When AlFeO3 (R-3c) is calculated with PBEsol (remark: doubtful), the formation energy from the elements is -1.94 eV/atom. When GaPbBi2 (Fm-3m) is calculated with r2SCAN, the formation energy from the elements is 0.22 eV/atom.